Computed values

tetragonal CoGaRhO$_{4}$ [P4$_{1}$22] was studied in r2SCAN+U, where its ΔE to next VB (same spin) equals 0.01 eV.
Within r2SCAN+U+rVV10, triclinic Tl$_{2}$MoI$_{4}$Cl$_{2}$ [P$\bar{1}$] is found to have a ΔE to next VB (same spin) of 0.00 eV.
Within r2SCAN meta-GGA, triclinic Cu$_{3}$ZnW$_{4}$O$_{16}$ [P1] is found to have a ΔE to next VB (same spin) of 0.15 eV.
monoclinic Li$_{4}$Ca$_{3}$Mn$_{2}$N$_{6}$ [C2/m] was studied in r2SCAN meta-GGA, where its ΔE to next VB (same spin) equals 0.00 eV.